According to r2SCAN, Ti<sub>3</sub>Mo<sub>2</sub>Pd in P4/mmm has a ρ(300 K) of 39.8 μΩ·cm.
According to r2SCAN, RuPdNi<sub>2</sub>Si<sub>8</sub> in P4/mmm has a ρ(300 K) of 16.8 μΩ·cm.
At the PBEsol level, ZrTiSi in P4/nmm shows a ρ(300 K) of 35.9 μΩ·cm.
According to r2SCAN, LaLuS<sub>2</sub> in R3m has a ρ(300 K) of 34.8 μΩ·cm.
According to r2SCAN, GaBNSb in P3m1 (+3.6% biaxial strain in the (0001) plane) has a ρ(300 K) of 59.6 μΩ·cm.
At the r2SCAN level, Zr<sub>6</sub>ZnAg in Pm-3 shows a ρ(300 K) of 72.6 μΩ·cm.
According to r2SCAN, Ta<sub>2</sub>NbC<sub>3</sub> in P4/nmm has a ρ(300 K) of 23.8 μΩ·cm.
At the r2SCAN level, V<sub>6</sub>RuMo in P4/mmm shows a ρ(300 K) of 12.3 μΩ·cm.
At the PBEsol level, Ba<sub>2</sub>AuCu in P4/mmm shows a ρ(300 K) of 28.4 μΩ·cm.
At the r2SCAN level, CaMgZn<sub>2</sub>Al<sub>2</sub> in P-3m1 shows a ρ(300 K) of 16.9 μΩ·cm.
According to r2SCAN, CaCuPN in P4/nmm has a ρ(300 K) of 13.6 μΩ·cm.
According to PBEsol, ZrIrPtZn in I-4m2 has a ρ(300 K) of 8.8 μΩ·cm.